Calculated properties

| compound | system | functional | remark | result |
|---|---|---|---|---|
| unsupported 8-cation-layer Hf0.5Zr0.5O2 (110) slab cleaved from the monoclinic P21/c phase | alternating Hf and Zr planes, 3 O replaced by NH per 38 Å² cell on each surface | HSE06 on r2SCAN+rVV10 geometries | not checked against measurements | surface formation energy (mean of both faces, relative to the crystal and free NH3 and H2O at 0 K) 2.8 J/m²; relative energy ΔE with the bulk m-phase (P21/c) and isolated NH3 and H2O at 0 K as reference states 828.9 meV per cation; E_rel of the parent crystal (reference: bulk monoclinic P21/c) 0.1 meV per cation; substitution energy relative to the clean slab, per O replaced by NH, with NH3 as reactant and H2O as by-product (negative if exothermic) 1.067 eV |
| slab model of the tetragonal ZrO2 (110) surface (P42/nmc, free-standing, 6 cation layers) | atomic oxygen chemisorbed as peroxide, 2 per side in each 26 Å² surface cell, axes of the 3.6 × 3.6 × 5.2 Å cell | PBEsol on r2SCAN+rVV10 geometries | not checked against measurements | surface formation energy (mean of both faces, relative to the crystal and free O2 at 0 K) 1.7 J/m²; total energy referenced to the bulk monoclinic (P21/c) crystal and isolated O2 molecules at T = 0 K 533.2 meV per cation; E_rel of the parent crystal (reference: bulk monoclinic P21/c) 78.7 meV per cation; energy to add oxygen from O2 to the adsorbate-free film as peroxide, per added atom (negative if downhill) -0.143 eV; magnitude of the vacuum-level offset between the two faces 0.01 eV |
| unsupported 7-cation-layer HfO2 (011) slab cleaved from the monoclinic P21/c phase | clean surface | PBEsol on r2SCAN+rVV10 geometries | not checked against measurements | surface formation energy (mean of both faces) 1.8 J/m²; energy measured from that of the bulk P21/c monoclinic structure 595.3 meV per cation; magnitude of the vacuum-level offset between the two faces 0.47 eV |